C25H23NO in #5 | PBEsol+D3 (remark: doubtful) | hole effective mass (harmonic mean over directions): 4.292 m0